Simulation summary

With PBEsol, we obtain for Ni₇Cu₅ (space group Pmm2, no. 25) a density of states N(E) averaged over approximately EF ± 0.4 eV of 1.216 states/eV per atom, a spin polarisation near the Fermi level of -37.69 % and a largest atomic spin magnetic moment of 0.468 Bohr magnetons.

With r2SCAN+rVV10, we obtain for TaSn₃S₈ (space group P2/m, no. 10) a density of states N(E) averaged over approximately EF ± 0.4 eV of 0.169 states/eV per atom.

With M11-L, we obtain for ScIrRuAs₂ (space group F222, no. 22) a density of states N(E) averaged over approximately EF ± 0.4 eV of 0.494 states/eV per atom.

Calculations on Au replacing Pd in L10 PdHg (10% Au-doped) with PBEsol yield a density of states N(E) averaged over approximately EF ± 0.4 eV of 0.305 states/eV per atom.

With r2SCAN, we obtain for Pd7SnPb7 (space group Pm) a density of states N(E) averaged over approximately EF ± 0.4 eV of 0.463 states/eV per atom and a mixing enthalpy with respect to P2/m Pd₇Sn₈ and P2/m Pd₇Pb₈ of 9.346 meV/atom.

With PBEsol, we obtain for a neutral missing Zr atom in Zr₆AuSn (space group Pm3̄, no. 200) (cell size N_atoms = 32) a density of states N(E) averaged over approximately EF ± 0.4 eV of 0.966 states/eV per atom.

With PBEsol, we obtain for a neutral missing Mg atom (next to 1 Ir, 3 Mg and 12 Zn) in Mg₃IrZn₈ (space group Cm, no. 8) (cell size N_atoms = 36) a density of states N(E) averaged over approximately EF ± 0.4 eV of 0.218 states/eV per atom.

Calculations on Cr replacing Hf in hexagonal HfB₂ (25% Cr-doped) with rSCAN yield a density of states N(E) averaged over approximately EF ± 0.4 eV of 0.313 states/eV per atom.

With BEEF-vdW, we obtain for a neutral He interstitial defect in Ba₅Ag₃ (space group Fmmm, no. 69) (cell size N_atoms = 32) a density of states N(E) averaged over approximately EF ± 0.4 eV of 1.011 states/eV per atom.

With HSE06, we obtain for Co2PtAl3 (space group P2/m) a density of states N(E) averaged over approximately EF ± 0.4 eV of 0.229 states/eV per atom.

Calculations on Si replacing Al in HfCu₂Al (space group P6₃/mmc, no. 194) (substitution level 1/8) with r2SCAN+SOC yield a density of states N(E) averaged over approximately EF ± 0.4 eV of 0.325 states/eV per atom.

Calculations on Cu replacing Zn in Hf₃Pd₃Zn₂ (space group P6₃/mcm, no. 193) (substitution level 1/8) with r2SCAN+rVV10 (remark: doubtful: the average over energy may be far from the value at the Fermi level itself, and can even change the other way) yield a density of states N(E) averaged over approximately EF ± 0.4 eV of 0.610 states/eV per atom.

Calculations on rock salt InSe with r2SCAN yield a density of states N(E) averaged over approximately EF ± 0.4 eV of 0.435 states/eV per atom.

Calculations on a neutral Sc antisite on the Cu site in ScRhCu₄ (space group F4̄3m, no. 216) (cell size N_atoms = 24) with MS-B86bl yield a density of states N(E) averaged over approximately EF ± 0.4 eV of 0.561 states/eV per atom.

Calculations on a neutral missing Al atom in V₇Al (space group Cmmm, no. 65) (cell size N_atoms = 32) with r2SCAN yield a density of states N(E) averaged over approximately EF ± 0.4 eV of 1.202 states/eV per atom.

Calculations on a neutral missing Sr atom in BaSrAg₂Zn₂ (space group P3̄m1, no. 164) (cell size N_atoms = 24) with PBEsol yield a density of states N(E) averaged over approximately EF ± 0.4 eV of 0.632 states/eV per atom.

With rVV10, we obtain for Mo₃VSe₄Te₄ (space group P1, no. 1) (remark: doubtful: it relaxed to a cell whose proportions differ from the given one's by over 8%) a density of states N(E) averaged over approximately EF ± 0.4 eV of 0.463 states/eV per atom, a spin polarisation near the Fermi level of -5.94 % and a largest atomic spin magnetic moment of 0.435 Bohr magnetons.

With optB88-vdW, we obtain for a neutral Nb-on-Zr antisite in ZrNbGe2Sb2 (space group P4mm) (24-atom cell) a density of states N(E) averaged over approximately EF ± 0.4 eV of 0.317 states/eV per atom.

Calculations on Sc4GeS2 (space group P21/m) with HSEsol yield a density of states N(E) averaged over approximately EF ± 0.4 eV of 0.450 states/eV per atom.

With optB86b-vdW, we obtain for Rh replacing Co in MgIrCoAl (space group F4̄3m, no. 216) (substitution level 1/8) a density of states N(E) averaged over approximately EF ± 0.4 eV of 0.693 states/eV per atom.

Calculations on Cl replacing O (site 3 of 3) in KBa₃Nb₄O₁₂ (space group P4/mmm, no. 123) (substitution level 1/24) with HSE06 yield a density of states N(E) averaged over approximately EF ± 0.4 eV of 0.211 states/eV per atom.

With HSE06, we obtain for a neutral Sn antisite on the Sr site in Sr₂Ni₄SnSb₃ (space group P4̄m2, no. 115) (cell size N_atoms = 30) a density of states N(E) averaged over approximately EF ± 0.4 eV of 0.405 states/eV per atom.

With HSE06, we obtain for Pb replacing Pt (site 2 of 2) in Pt₃Ni₅ (space group C2/m, no. 12) (substitution level 1/9) (remark: doubtful: the run may have ended in a false, metastable or unconverged electronic or spin state) a density of states N(E) averaged over approximately EF ± 0.4 eV of 0.299 states/eV per atom, a spin polarisation near the Fermi level of -19.67 %, a net magnetic moment of the simulation cell (spin only) of 16.9 Bohr magnetons and a largest atomic spin magnetic moment of 1.224 Bohr magnetons.

Calculations on a neutral missing Al atom in Ag₇Al (space group Fm3̄m, no. 225) (cell size N_atoms = 32) with TM yield a density of states N(E) averaged over approximately EF ± 0.4 eV of 0.276 states/eV per atom.